formula  space group  theory  theoretical band gap [eV]
monoclinic KLaSiS4  P21  hybrid DFT (HSE06)  3.63
orthorhombic Pb4OSe3  Pmmn  DFT (r2SCAN)  1.12
orthorhombic RbCu3Cl4  I222  DD-r²SCANH with spin-orbit coupling  4.81
monoclinic KAcSiTe4  P21  hybrid DFT (HSE06)  1.99